Simulation summary

According to rev-vdW-DF2//r²SCAN+rVV10, a neutral Bi atom on Ge's site in (2×1) phase of H-covered Ge(001) (lateral cell area of 1.28 nm²) (remark: r2SCAN+rVV10 missed its lab check; a structure isn't fully relaxed) has a segregation energy from the ninth to the second atomic layer, negative if favourable of -0.22 eV.